Calculated properties

FePd6Sb (P4/mmm, #123) | DFT (r2SCAN) | EFG Vzz (Fe): 0.77 ×10²¹ V/m² | η of the EFG at Fe: 0.00 | EFG Vzz (Sb): 1.48 ×10²¹ V/m² | η of the EFG at Sb: 0.00 | absolute value of eQV_zz/h at the antimony nucleus: 19.5 MHz | highest pure quadrupole resonance frequency of antimony: 5.84 MHz
Ac3Al2O9Ti (C2/m, #12) | r2SCAN+U | average volume per atom: 12.0 Å^3/atom
Cl8Cs3Mn2Rb (P-3m1, #164) | r2SCAN+U+rVV10 | hole effective mass in the ab plane: 7.2 m₀
Gd3TaO7 (Cmcm) | DFT (r2SCAN) | ΔHf: -3.62 eV atom⁻¹
cubic BiRb3 | r2SCAN+rVV10 | ΔHf: -0.48 eV atom⁻¹
Sr2AgCuF8 (P-1) | DFT (r2SCAN) | computed Eg (direct): 1.52 eV
B2In3O12Ta3 (P-62m, #189) | DFT (r2SCAN) | ratio of bulk to shear moduli (K/G): 2.56 | P-wave velocity VP: 6.22 km s⁻¹ | shear wave velocity: 3.15 km s⁻¹ | average sound velocity: 3.53 km s⁻¹ | θD: 443 K | theoretical minimum κL: 1.2 W/(m·K)
Fe2(NH3)10OCl4·8NH3 (P-1, #2) | r2SCAN+U+rVV10 | NN N–H separation: 1.02 Å | NN Fe–O separation: 1.80 Å | NN H–Cl separation: 2.32 Å